DFT results

crystal	symmetry	method	energy of formation [eV/atom]	measured
F2Ge	#19	r2SCAN+rVV10	-2.20	formation enthalpy = -157.3 kcal/mol (single crystal, 298 K, fluorine bomb calorimetry)
GaGeIr	#216	GGA-PBEsol	-0.29	-
Li2MgSnSe4	I-42m	r2SCAN+rVV10	-1.09	-
As4Ga2Mg3	#164	r2SCAN+rVV10	-0.41	-